Computed values

| Crystal | Space group | System | Theory | Remark | Result |
|---|---|---|---|---|---|
| diamond cubic Si | - | gold in an interstitial position, lowest-energy configuration for each charge state | HSE06 hybrid DFT | - | minimum eigenvalue of the elastic dipole tensor P(q = +1), electron chemical potential at the VBM (positive for a defect that expands the host) 8.8 eV; second-largest principal value of the elastic dipole tensor Pij at q = +1 with the Fermi level at the valence band edge (positive sign for expansion) 12.4 eV; largest principal value of the elastic dipole tensor in charge state +1 with the Fermi level at the VBM (positive for lattice expansion) 12.4 eV |
| GaAs | F-43m | under uniaxial tension along [100], all other stress components relaxed | r2SCAN meta-GGA | - | length of the most stretched Ga–As bond at 0% tensile strain 2.455 Å; length of the most stretched Ga–As bond at 1% tensile strain 2.459 Å; length of the most stretched Ga–As bond at 2.5% tensile strain 2.464 Å; length of the most stretched Ga–As bond at 5% tensile strain 2.475 Å; length of the most stretched Ga–As bond at 7.5% tensile strain 2.488 Å; length of the most stretched Ga–As bond at 10% tensile strain 2.502 Å |
| Pt(111) with adsorbed CH2C(OH)CHCO | - | - | detailed balance with unit sticking on optB88-vdW//rev-vdW-DF2 | the same calculation in rev-vdW-DF2 missed its lab check on binding energies | log10 k_des (s⁻¹) at 200 °C -9.9; log10 k_des (s⁻¹) at 300 °C -4.8; log10 k_des (s⁻¹) at 400 °C -1.2 |
| gaseous RuH⁺ | - | quintet, cation of: ruthenium monohydride | PBE0-D3(BJ)//ωB97X-D3(BJ) | the singlet is spin-contaminated, so the true gap may differ much; a ground state's spin is unsure | electronic energy of the S = 0 state relative to the S = 2 state 0.49 eV |
| the reaction MoI4* + H* → MoI3* + HI* on Si-terminated Mo5Si3(110) | - | - | rev-vdW-DF2 | this method missed its lab check; only an estimate, as no saddle converged | activation energy relative to the separately adsorbed reactants 1.38 eV |
| Cu | Fm-3m | rhenium replacing copper at the pure edge (1/2)⟨110⟩ dislocation, b = 1/2⟨110⟩, ξ ∥ ⟨112⟩, (111) glide plane, defect repeated periodically every 8.7 Å along the line | DFT (PBEsol) | - | shortest bond length of Re at the dislocation core 2.52 Å; Löwdin charge on Re at the dislocation core -0.58 e; core-centre distance of the minimum-energy site 5.2 Å; percentage excess in Voronoi volume at its preferred site in the pristine core 3.7 % |
| amorphous multicomponent oxide with In, Ga and Zn cations in a mole ratio of 2:2:1 | - | O atom (bonded to 2 In and 1 Ga; 3.59 Å from the defect) at interstitial H (charge -1; as a hydroxyl; nearest metals Ga at 2.7 Å, In at 2.7 Å, In at 2.8 Å, In at 2.9 Å and In at 3.1 Å) | LAK on r2SCAN geometries | such values missed their lab check; a learned potential made the glass; metals trap two of the electrons, and in HSE06 such forms are almost never as stable as charge +1 | ¹⁷O quadrupole coupling constant (C_Q) 3.93 MHz |
| germanium (100) surface, 2×1 dimer reconstruction, with one hydrogen atom on each dimer atom | - | reaction Ge-H* + SiH3Me → Ge-SiH2Me* + H2 (SiH3Me = methylsilane), 1.28 nm² surface unit cell | HSE06-D3(BJ)//r2SCAN+rVV10 | not checked against measurements; other bonds change too | energy change of reaction from isolated reactants to adsorbed products -0.53 eV; ΔEr for non-interacting reactants going to non-interacting products -0.46 eV; ΔE_des (gaseous product) 0.07 eV |
| the reaction Hf(HBr)(NH)Br2* → Hf(NH)Br2* + HBr* on Hf/N-terminated HfN(100) | - | - | optB88-vdW//rev-vdW-DF2 | the same calculation in rev-vdW-DF2 missed its lab check; freeing the products takes more than this barrier; a reactant or product has no intact minimum; further bonds break past the saddle | activation barrier relative to the adsorbed reactant 0.09 eV |
| gas-phase dissociation ReMe⁺ → Re⁺ + CH3 | - | - | ωB97M-V//ωB97X-D3(BJ) | not checked against measurements; unsure, as CCSD(T) disagrees | 0 K dissociation energy 2.71 eV |
| reaction Mo((CH3)3CNH)(NH3)* → Mo((CH3)3CNH)(NH2)* + H* on Mo/N-terminated β-Mo2N(001) | - | - | rev-vdW-DF2 | this method puts whole depositions too far uphill; the program warned about an electronic state | reaction energy relative to isolated adsorbed species, without coadsorbate interactions -1.16 eV |
| the reaction MoI* + H* → Mo* + HI* on Si-terminated Mo3Si(110) | - | - | RPBE//rev-vdW-DF2 | probably too high; no saddle, and the path may rise further | activation energy along the proposed path, from separately adsorbed reactants 1.87 eV |
| baddeleyite (ZrO2) | - | substitutional carbon impurity at the zirconium site, direction-averaged, neutral vacancy-interstitial-type complex with carbon off-center, concentration 1x10^20 cm^-3 | r2SCAN + T-matrix and Boltzmann transport | this method missed its lab check; the host's anharmonic force constants fit less well than usual | drop in κ_lat at room temperature 25 %; excess thermal resistivity at room temperature 31 m K/kW |
| GaN (wurtzite), In content 41.7% of cation sites | - | fully relaxed, single Ga28In20N48 SQS | r2SCAN+rVV10 | - | average Born effective charge of Ga perpendicular to the c axis 2.70 e; mean Born effective charge of gallium parallel to the c axis 2.84 e; average Born effective charge of In perpendicular to the c axis 2.80 e; mean Born effective charge of indium parallel to the c axis 2.96 e; average Born effective charge of N perpendicular to the c axis -2.74 e; mean Born effective charge of nitrogen parallel to the c axis -2.89 e |
| gaseous PtI4 | - | name: platinum tetraiodide | ωB97M-V//ωB97X-D3(BJ) | not checked against measurements; probably a little low, as the bonds to iodine come out too short | vertical electron affinity EA_v 4.27 eV; VDE (anion) 4.51 eV |
| HCOOH adsorbed on a free monolayer of WSe2 | - | coverage 0.66 per nm², intact | r2SCAN+rVV10 | - | surface distortion energy 0.00 eV; deformation energy of the adsorbate 0.00 eV; interaction energy of the deformed adsorbate and surface -0.25 eV; nonlocal dispersion contribution to the adsorption energy -0.14 eV; ΔZPE of adsorption 0.01 eV; maximum adsorbate vibrational wavenumber (harmonic approximation) 3576 1/cm |